DFT results

compound & space group & method & computed band gap [eV] \\
\hline
Pb2Si3 & No. 12 & LDA & 0.0 \\